Calculated properties

With DFT-PBEsol, we obtain for RuCo8Ni [P3m1] a magnetic moment per atom of 1.27 μ_B/atom.